DFT-r2SCAN predicts that the Sc5NO5(100) surface [C2/m] (film thickness 14.0 Å) has a surface energy of 2.62 J/m2.